{"formula": "LaS2", "sg": "Pnma", "case": "(010) surface, ending in S over La", "xc": "r2SCAN", "specific surface energy [J m-2]": 0.60}
{"formula": "rhombohedral Dy1 Rb1 S2", "sg": "#166", "case": "Mg-for-Dy substitution", "xc": "r2SCAN+rVV10 with HSE06 band edges", "E_ZPL (electron capture, initial charge 0) [eV]": 2.57, "relaxation energy for electron capture in charge state 0 [eV]": 0.82, "average vibrational quantum for electron capture by a centre of charge 0 [meV]": 25, "Huang–Rhys factor S (lower bound, electron capture, q = 0)": 32.2, "classical barrier height Eb for radiationless electron capture at defect charge 0 [eV]": 0.94, "vertical emission energy for radiative electron capture by the 0 state [eV]": 1.76}
{"formula": "smithsonite (ZnCO3)", "sg": "R-3c", "case": "(01-18) surface, ending in O over ZnCO", "xc": "r2SCAN", "shift of the outer O atoms toward the vacuum, relative to the slab midplane [Å]": -0.09}
{"formula": "cubic Ir4 Sn4 Sr3", "sg": "#217", "case": "(110) facet, terminated by a half-occupied layer of Sr, with Sn beneath", "xc": "r2SCAN", "tensile surface stress τ averaged over in-plane directions [N/m]": 1.1}